Computed values

Q: What does r²SCAN give for an O_{C} center in 4H-CSi (4H polytype, charge +1, Cs symmetry, atom: the defect's O, with 3 Si as neighbours)?
A: The highest local vibrational mode (LVM) frequency with only this atom allowed to move is 474 cm⁻¹, the Einstein-oscillator wavenumber ν̃_E for one atom vibrating along its second-stiffest axis in an otherwise rigid lattice is 470 cm⁻¹ and the lowest vibrational wavenumber from the single-atom partial Hessian (all other atoms frozen) is 324 cm⁻¹.

Task: estimate the r²SCAN result for a N_{i} center in AlN (charge 0, Cs symmetry, atom: the defect's N, with 1 N and 3 Al as neighbours).
Answer: highest local vibrational mode (LVM) frequency with only this atom allowed to move 890 cm⁻¹, Einstein-oscillator wavenumber ν̃_E for one atom vibrating along its second-stiffest axis in an otherwise rigid lattice 700 cm⁻¹ and lowest vibrational wavenumber from the single-atom partial Hessian (all other atoms frozen) 436 cm⁻¹